Calculated properties

When Ni substituting for Co in YCoGa5 in P4/mmm (1 in 4) is calculated with PBEsol, the substitutional energy is 0.1 eV.
When Ni2CuAl4 in R3m is calculated with r2SCAN, the DOS within ~0.4 eV of E$_{F}$ is 0.454 states/eV per atom.
We ran PET-OMat-S (machine-learned potential) on Si substituting for Ge in orthorhombic MgGeN2 in Pna21 (1 in 8) and found that its substitutional energy is -2.3 eV.
We ran PET-OMat-S (machine-learned potential) on trigonal MoCrC in P3m1 and found that its volume is 11 Å^3/atom.
When tetragonal Cu$_{2}$CdSnBi$_{2}$ in P$\bar{4}$m2 is calculated with BLYP (remark: doubtful), the DOS within ~0.4 eV of E$_{F}$ is 0.407 states/eV per atom and the energy relative to the composition-weighted average of CuSnBi and CuCdBi in their F$\bar{4}$3m forms is 13.68 meV per atom.
We ran SCAN on SrAg3Al2 in P6/mmm and found that its DOS within ~0.4 eV of E$_{F}$ is 0.445 states/eV per atom.
We ran PBEsol on cubic Mg$_{4}$Nb$_{4}$Fe$_{3}$RuNi$_{4}$ in P$\bar{4}$3m and found that its formation energy per atom is 0.0 eV atom⁻¹.
We ran PBEsol on the (100) surface plane of monoclinic Pd$_{7}$Cu$_{5}$ in C2/m (10.8 Å thick) and found that its WF is 5.1 eV.
We ran PBEsol on Fe10CoPd in C2/m and found that its formation energy per atom is 0.0 eV atom⁻¹.
When a germanium substitutional on aluminum in cubic LiHfPtAl in F$\bar{4}$3m (1 of 8 replaced) is calculated with optB88-vdW (remark: doubtful: it includes the strain energy of another functional's geometry), the substitutional energy is 1.5 eV.
We ran PBEsol on Ba3SiS3O2 in Cmm2 and found that its formation energy per atom is -2.2 eV atom⁻¹.
When orthorhombic TiV$_{5}$Pd$_{3}$ in Fmm2 is calculated with PBEsol, the volume is 14 Å^3/atom.
We ran PBEsol+D3 on SrAl2Se4 in Cccm and found that its theoretical largest gap near E$_{F}$ is 2.926 eV and its theoretical energy gap between occupied and unoccupied states is 2.926 eV.
When a neutral barium vacancy (site 2 of 2) in hexagonal Ba$_{3}$ZrRu$_{2}$O$_{9}$ in P6$_{3}$/mmc (30 atoms/cell) is calculated with LAK, the DOS within ~0.4 eV of E$_{F}$ is 0.485 states/eV per atom.
We ran HSE06 on a neutral Fe vacancy in Mn2FeGaC in P4/mmm (30-atom cell, from the pure elements) (remark: doubtful: it includes the strain energy of another functional's geometry) and found that its formation energy is 1.1 eV.
We ran PBEsol on PdAuAl2 in Pmn21 and found that its volume is 16 Å^3/atom.